First-principles data

We ran CCSD(T)//ωB97X-D3(BJ) on the gas-phase dissociative ionization e⁻ + 1-C6H12 → CH3CH2CH2CHCHCH2 + H⁺ + 2 e⁻ (parent molecule: 1-hexene) and found that its thermochemical onset at 0 K is 17.21 eV.
When B on N's site in wurtzite GaN [P63mc] is calculated with r2SCAN (remark: the spin is unsure), the unpaired electron count at charge +4 is 0.0, the unpaired electron count at charge 0 is 2, the unpaired electron count at charge -1 is 1, the unpaired electron count at charge -2 is 0.0, the B local moment for q = 0 (PAW sphere) is 0.52 Bohr magnetons and the B local moment for q = -1 (PAW sphere) is 0.26 Bohr magnetons.